DFT results

According to transition-state theory on RPBE//r2SCAN+rVV10, the reaction SiH3* + H* → SiH2* + H2(g) (elimination from an adsorbed fragment; the group's H leaves with the other site's H) at two neighbouring atoms of a step's edge (Si-SiH3 and Si-H) on stepped silicon (001)-(2×1) surface, nonrebonded SB edge structure, all other surface sites capped by H (slab model with a 4.73 nm² lateral cell) (remark: not checked against measurements) has a log10 of the rate constant in s⁻¹ at 400 °C of -5.3, a log10 of the rate constant in s⁻¹ at 600 °C of -1.1, a log10 of the rate constant in s⁻¹ at 800 °C of 1.6 and a log10 of the rate constant in s⁻¹ at 1000 °C of 3.5.
According to transition-state theory on r2SCAN+rVV10, the reaction O-WF5* + H2O → O-WF4(OH)* + HF (co-reactant's ligand exchange; following O-H* + WF6 → O-WF5* + HF; the grafted W is bonded to one O of the surface) on SiO₂(101) surface (α-cristobalite) bearing 4.9 OH/nm² as single silanols (slab model with a 1.63 nm² lateral cell) (remark: this method missed its lab check on barriers) has a log10(k/s⁻¹) from the adsorbed state at 300 °C of 5.0 and a log10(k/s⁻¹) from the adsorbed state at 400 °C of 5.8.
According to transition-state theory on HSE06-D3(BJ)//r2SCAN+rVV10, the reaction SiH4(g) → SiH3* + H* (dissociative adsorption; SiH3 goes to the Si atom and H to the Ge atom) at the two atoms of one dimer (bare Si and bare Ge) on clean Si0.5Ge0.5(001)-2×1, strained to the lattice of Si (−2.0%) (2.36 nm² cell) (remark: r2SCAN+rVV10 missed its lab check on barriers; one random arrangement of the alloy) has a log10(k/s⁻¹) from the adsorbed state at 800 °C of 9.5 and a log10(k/s⁻¹) from the adsorbed state at 1000 °C of 9.9.